Zr2V3Ir (P63/mmc) by DFT-PBEsol => mean density of states in a window of roughly ±0.4 eV centred on E$_{F}$ 1.050 states/eV per atom